Computed values

1. Ca5Zn4Ge (110) surface (P4/mmm, tetragonal), film 7.6 angstroms in thickness: HSE density of states within about 0.2 eV of the Fermi energy 0.569 states/eV per atom
2. Nb2IrPd (110) surface (P4/mmm, tetragonal), film 7.9 angstroms in thickness: r2SCAN+rVV10 density of states within about 0.2 eV of the Fermi energy 0.818 states/eV per atom
3. Pd5Ag3 (Fmmm), (110) surface, 9.1 Å film: r²SCAN density of states within about 0.2 eV of the Fermi energy 0.745 states/eV per atom
4. Hf2IrAl3 (10-10) surface (P6_3/mmc, hexagonal), film 9.0 angstroms in thickness: N12 density of states within about 0.2 eV of the Fermi energy 0.930 states/eV per atom
5. Sr2IrN2 (I4/mmm), (001) surface, 18.6 Å film: r²SCAN density of states within about 0.2 eV of the Fermi energy 0.715 states/eV per atom
6. Y2CuGa (110) surface (Fm-3m, cubic), film 9.9 angstroms in thickness: LDA (remark: doubtful) density of states within about 0.2 eV of the Fermi energy 0.875 states/eV per atom
7. MoGeO2 (R-3m), (11-20) surface, 8.4 Å film: HSE density of states within about 0.2 eV of the Fermi energy 0.163 states/eV per atom
8. MgHf2Ni2, (100)-cut slab, thickness t ≈ 7 Å (ordered-cell indices), Zr substitution at the outermost Hf sites: rev-vdW-DF2 density of states within about 0.2 eV of the Fermi energy 0.903 states/eV per atom
9. ZnInGeAs3 (Cm, monoclinic): r²SCAN density of states within about 0.2 eV of the Fermi energy 0.013 states/eV per atom
10. La2AgF8 (010) surface (C2/m, monoclinic), film 5.6 angstroms in thickness: r2SCAN+SOC density of states within about 0.2 eV of the Fermi energy 0.389 states/eV per atom
11. SrAu2Al2 (100) surface (I4/mmm, tetragonal), film 8.6 angstroms in thickness: rev-vdW-DF2 density of states within about 0.2 eV of the Fermi energy 0.602 states/eV per atom
12. CrRh2 (Cmcm), (010) surface, 13.7 Å film: r2SCAN+rVV10 density of states within about 0.2 eV of the Fermi energy 1.243 states/eV per atom
13. SrNi2Ga2 (100) surface (I4/mmm, tetragonal), film 12.4 angstroms in thickness: r²SCAN density of states within about 0.2 eV of the Fermi energy 0.592 states/eV per atom
14. Ti2W2C3 (C2/m), (010) surface, 7.6 Å film: HSE density of states within about 0.2 eV of the Fermi energy 0.407 states/eV per atom
15. MgY2Ga2 (P4/mbm), (100) surface, 3.7 Å film: HISS+SOC density of states within about 0.2 eV of the Fermi energy 0.894 states/eV per atom
16. Y3Sc2 (11-20) surface (R-3m, rhombohedral), film 3.4 angstroms in thickness: rMS-RPBEl density of states within about 0.2 eV of the Fermi energy 2.465 states/eV per atom